First-principles data

In4AlAsBi4 (R3m) | PBEsol (remark: doubtful) | lattice contribution to the c-axis thermal conductivity at room temperature: 1.833 W/(m·K)
ZrSn2S3Se3 (P3m1) | optB88-vdW | average volume per atom: 25 Å³/atom